## N on O's site near the interface of amorphous Al2O3 on ZnO(11-20), 2.3 Å into the ZnO from interface 1
HISS results
remark: one site in one model; a metastable level in HSE06; the same calculation in HSE06 missed its lab check
Et − Ev (+2/+1), ZnO: 2.31 eV
Et − Ev (+1/0), ZnO: 1.40 eV